Formula, Symmetry, System, Theory, Remark, Result
Hf3ZrSeTe7, Cm, "sheet, 2 layers", r²SCAN+rVV10, -, density of states N(E) averaged over approximately EF ± 0.2 eV 0.134 states/eV per atom
rhombohedral Ru3RhCo3, R3m, -, PET-OMat-S (machine-learned potential), without LO-TO splitting, top zone-centre optical mode 250 cm^-1
Rh2Ni2AsP, P4mm, "Bi substituting for As, 1 in 4", AM05, -, density of states N(E) averaged over approximately EF ± 0.4 eV 0.271 states/eV per atom
monoclinic KCNSe, P2_1/c, -, r2SCAN meta-GGA, -, heat of formation -0.44 eV per atom
Sc2Bi2Sb2Te9, -, sheet, r2SCAN meta-GGA, -, ionisation energy 5.33 eV
Cs2NaLiGe2F12, C2, -, DD-r²SCANH, -, median ħω of optical transitions 20.71 eV
GaAl4As3Sb2, I-4m2, "(100) surface, 4.2 Å film", HSE06 hybrid DFT, -, computed minimum direct energy gap 1.982 eV
Co4Ga3Al, P4/mmm, "(110) surface, 10.0 Å film", DFT (PBEsol), -, surface energy per unit area 1.87 J/m^2